Calculated properties

Formula	System	Method	Remark	Result
low-cristobalite SiO2(101) surface with 4.9 F per 100 Å²	etch step (*O)3SiF + CF2(g) → (*O)2SiF-CF2-*O (CF2 inserting into the Si-O back bond), periodic slab with a lateral area of 1.63 nm²	HSE06-D3(BJ)//r2SCAN+rVV10	-	theoretical gap of the thin slab with its surface states (before the step) 8.23 eV; highest occupied level of the slab (before the step, relative to vacuum) -10.3 eV; lowest unoccupied level of the slab (before the step, relative to vacuum) -2.07 eV; theoretical gap of the thin slab with its surface states (at the transition state) 7.66 eV; theoretical gap of the thin slab with its surface states (with the products adsorbed) 7.77 eV
amorphous Si3N4 terminated with 4.3 F atoms and 4.3 NH groups per nm²	etch step (*N)SiF3 + HF(g) + HF(g) → *NH + HF(g) + SiF4(g) (HF breaking the last Si-N back bond, with a second HF as the proton's relay; once the site has reacted with 2 HF), at the silicon atom originally bound to fluorine at 1.57, 1.57 and 1.58 Å and to nitrogen at 1.68 Å, with the 1.68 Å bond being cleaved, 1.16 nm² slab model	HSE06-D3(BJ)//r2SCAN+rVV10	its edge-sharing tetrahedra may be unusually reactive; one patch of a glass that a learned potential made; one site of one small amorphous model; the reference surface relaxed to a lower form; the surface is metastable, as it has a lower form	theoretical gap of the thin slab with its surface states (after the step, with any gaseous product gone) 5.07 eV; highest occupied level of the slab (after the step, with any gaseous product gone, relative to vacuum) -6.41 eV; lowest unoccupied level of the slab (after the step, with any gaseous product gone, relative to vacuum) -1.34 eV
Cl-terminated Si(100)-(2×1) (one Cl per dimer atom)	etch step (*Si)2(*SiCl)CCl + HCl(g) → (*Si)(*SiCl)CHCl + *SiCl (HCl breaking the C-Si back bond; C in place of the reacting Si atom), periodic slab with a lateral area of 1.18 nm²	HSE06-D3(BJ)//r2SCAN+rVV10	its k-points omit Γ, so the gap may be too wide	theoretical gap of the thin slab with its surface states (before the step) 1.91 eV; highest occupied level of the slab (before the step, relative to vacuum) -6.53 eV; lowest unoccupied level of the slab (before the step, relative to vacuum) -4.62 eV; theoretical gap of the thin slab with its surface states (at the transition state) 1.86 eV; theoretical gap of the thin slab with its surface states (with the products adsorbed) 2.04 eV